First-principles data

sapphire (Al₂O₃), In_Al, charge +1, spin 1/2, about C1 symmetry, nucleus: O with 3 Al at 1.88 to 1.97 Å and 1 In at 2.16 Å, 2.71 Å from the atom with the most spin / HSE06 / principal ¹⁷O hyperfine value (smallest in size): 2.67 MHz / principal ¹⁷O hyperfine value (middle in size): 2.83 MHz / principal ¹⁷O hyperfine value (largest in size): -9.51 MHz / core-polarization part of the isotropic ¹⁷O hyperfine coupling: 3.24 MHz